non-plasma ALD of iridium on (211)-oriented iridium with H2O dosed after each (MeCp)Ir(CHD) pulse, doses: 10 Pa for 2 s then 100 Pa for 10 s, with 5 s purges, chd: 1,3-cyclohexadiene; a mean-field microkinetic model on optB88-vdW//rev-vdW-DF2 (worse than guessing on published processes) (remark: this model missed its lab check; every site acts as a step edge in the model; the precursor already loosens a ligand as it lands; the model has no sink for the precursor's carbon, so any that stays limits growth; unlimited, CVD-like growth from an endless supply of gas, with solid C favoured); net per-cycle Ir growth at 300 °C 510 atoms/nm²; net per-cycle Ir growth at 400 °C 190 atoms/nm²